* 4H-SiC [P63mc], B on Si's site next to vanadium (V, which isn't a vacancy) on Si's site, in its lowest form at each charge: DD-r2SCAN (remark: the pair may not be bound; not checked against measurements) double acceptor level (-/2-) above Ev 2.57 eV, pressure coefficient of the (-1/-2) charge transition level with respect to the valence band edge 17 meV/GPa, d(EC − ET)/dp, -1/-2 level -14 meV/GPa
* cubic ordered Mg0.125Zn0.875Se [F-43m], Ta at the Mg position, ordered alloy: HSE06 hybrid DFT (remark: spin-orbit coupling matters here, and is left out; less sure for a partly filled d or f shell; the host's gap may be too narrow) triple donor level (3+/2+) above Ev 0.47 eV, triple donor level (3+/2+) below Ec 2.02 eV, double donor level (2+/+) above Ev 0.98 eV, double donor level (2+/+) below Ec 1.52 eV